Calculated properties

Crystal, Case, Functional, Product-state length of the new Cl-Sn bond [Å]
SnF4(001) facet, "ligand transfer F* + AlCl(CH3)2 → Cl* + AlF(CH3)2, which hands Cl to a top Sn atom (originally bonded to 6 F), 1.65 nm² supercell", r²SCAN+rVV10, 2.27